Calculated properties

According to HSE06, the (0001) face of hexagonal Mg3YCu3 (space group P6_3/m) (t_film = 10.9 Å) has a calculated band gap of 0.00 eV.
At the r²SCAN level, the (100) face of orthorhombic HfZr2N (space group Cmc2_1) (t_film = 8.0 Å) shows a calculated band gap of 0.00 eV.
According to r²SCAN, the (101) face of tetragonal Hf3RhCo2 (space group P4/mmm) (t_film = 11.9 Å) has a calculated band gap of 0.00 eV.
At the PBEsol level, the (010) face of orthorhombic TcP3 (space group Pnma) (t_film = 6.1 Å) shows a calculated band gap of 0.00 eV.
According to HSE06, tetragonal ZnCd4S5 (space group I-4) has a calculated band gap of 2.30 eV.
At the HSE06 level, the (001) face of monoclinic Lu5Ir2 (space group C2/c) (t_film = 7.0 Å) shows a calculated band gap of 0.00 eV.
At the HSE12+SOC level, the (010) face of monoclinic Sr2HfBiO6 (space group P2_1/c) (t_film = 6.0 Å) (remark: doubtful: a missing or small moment may come from starting with too little spin, or none) shows a calculated band gap of 0.00 eV.
According to HSEsol, monoclinic W2SeTe3 (space group Cm) has a calculated band gap of 1.23 eV.
According to HSE06, the (10-10) surface of Rb2PuCl6 (space group P-3m1) (12.5 Å film) has a calculated band gap of 2.78 eV.
According to HSE06+D3(BJ), a two-dimensional crystal of rhombohedral ZrSeHI (space group R3m) (2-layer) has a calculated band gap of 0.98 eV.
At the sX-LDA level, the (100) surface of SrCaHgP2 (space group Cmc21) (8.5 Å film) shows a calculated band gap of 0.92 eV.
According to mBEEF, monoclinic Sn3Pt2S10 (space group C2/m) has a calculated band gap of 1.71 eV.
According to HSEsol, the (001) surface of AgNO3 (space group P21212) (20.4 Å film) has a calculated band gap of 3.84 eV.
According to r²SCAN, the (010) face of monoclinic In3NAsSb (space group Cm) (t_film = 4.1 Å) has a calculated band gap of 1.81 eV.
At the LDA level, the (11-20) face of hexagonal Sc4InGeC2 (space group P-6m2) (t_film = 4.9 Å) shows a calculated band gap of 0.00 eV.
At the HSE12s level, the (001) face of tetragonal BaRh4Sn6 (space group I-42m) (t_film = 9.6 Å) shows a calculated band gap of 0.00 eV.
At the HSE06 level, the (110) face of cubic Sr2AuSb (space group Fm-3m) (t_film = 5.5 Å) shows a calculated band gap of 0.71 eV.
At the r²SCAN level, orthorhombic LaInOSe2 (space group Aem2) shows a calculated band gap of 1.30 eV.
According to HSE12, the (101) surface of ScTiAg4 (space group P4/mmm) (12.8 Å film) has a calculated band gap of 0.00 eV.
At the PBEsol level, the (101) face of tetragonal Ag2In (space group I4_1/amd) (t_film = 8.2 Å) shows a calculated band gap of 0.00 eV.
According to PBEsol+D3(BJ), the (100) face of orthorhombic Al2BAs3 (space group Imm2) (t_film = 11.2 Å) has a calculated band gap of 0.77 eV.
At the MN15-L level, rhombohedral Cs4MgAsP (space group R3m) shows a calculated band gap of 0.15 eV.
According to HSE06, monoclinic Sc10Sb3As5Se2 (space group Pm) has a calculated band gap of 0.00 eV.
At the HSE06 level, the (110) surface of Ga2GeS (space group I-42d) (11.9 Å film) shows a calculated band gap of 1.53 eV.
At the TASK level, orthorhombic yttrium sesquisulfide (space group Pnma) shows a calculated band gap of 1.56 eV. Experimentally, Y2S3 (monoclinic, P21/m) has a band gap of 2.58 eV.
At the HSE06+D3(BJ) level, rhombohedral Ag2TeCl6 (space group R-3) shows a calculated band gap of 3.35 eV.
According to vdW-DF-cx, monoclinic OsTeSe (space group P2/m) has a calculated band gap of 0.00 eV.
According to HSE03, a two-dimensional crystal of monoclinic Hf2ZrSnS8 (space group Pm) (2-layer) has a calculated band gap of 1.46 eV.
At the BEEF-vdW level, a two-dimensional crystal of monoclinic PtNb2Te6 (space group C2/m) (1-layer) shows a calculated band gap of 0.00 eV.
At the HSE06@PBE level, the (110) face of anatase hafnium dioxide (t_film = 7.0 Å) shows a calculated band gap of 5.09 eV. In the lab, bulk HfO2 (phase not stated) shows a band gap of 5.8 eV (approximate value).
At the HISS level, tetragonal CsRbBr2F2 (space group I4mm) shows a calculated band gap of 4.47 eV.
At the HSE06 level, the (001) face of tetragonal CaNi4Si6 (space group I-42m) (t_film = 8.4 Å) shows a calculated band gap of 0.00 eV.